VBaAs<sub>2</sub>O<sub>8</sub> (C2/m, no. 12) | MVS (remark: doubtful: the result may have an error that comes from the set-up or the analysis) | net magnetization: 0.08 μB per atom